{"compound": "WMoPtAl9", "space_group": "P312", "system": "Zn substituting for Al (site 4 of 4), 1 in 27", "method": "N12-SX", "electronic density of states near the Fermi level (within about 0.4 eV) [states/eV per atom]": 0.334}
{"compound": "cubic tantalum metal (Ta)", "space_group": "Im-3m", "system": "substitutional yttrium (YTa), 6.25% Y substitution", "method": "MS-PBEl", "electronic density of states near the Fermi level (within about 0.4 eV) [states/eV per atom]": 1.334}
{"compound": "tetragonal AgIn5 intermetallic", "space_group": "P4/mmm", "system": "magnesium atom occupying an indium lattice site (MgIn) (site 3 of 3), 1 out of 20", "method": "MACE-MPA-0 (machine-learned potential)", "energy of substitution [eV]": -0.3}
{"compound": "monoclinic magnesium thallium chloride (MgTl2Cl4)", "space_group": "C2/m", "method": "r²SCAN", "effective mass of electrons [m₀]": 0.78}
{"compound": "IrPdNi2Si2", "space_group": "P4mm", "method": "MS1", "electronic density of states near the Fermi level (within about 0.4 eV) [states/eV per atom]": 0.399}
{"compound": "cubic copper platinum antimonide (CuPtSb)", "space_group": "F-43m", "system": "neutral platinum monovacancy (VPt), relative to the pure elements, supercell of 24 atoms", "method": "vdW-DF-C09", "remark": "doubtful: it includes the strain energy of another functional's geometry", "E_f [eV]": 0.9}
{"compound": "monoclinic tantalum tin sulfide (TaSnS4)", "space_group": "C2/m", "method": "rVV10", "formation enthalpy [eV/atom]": -0.8}
{"compound": "orthorhombic VPd6Cu5 intermetallic", "space_group": "Cmmm", "system": "(010) slab, 17.5 Å thick", "method": "r²SCAN", "electronic density of states near the Fermi level (within about 0.2 eV) [states/eV per atom]": 0.509}